Calculated properties

When CuCoMnF6 (space group P21) is calculated with r2SCAN+U, the ΔH$_{f}$ is -2.33 eV per atom.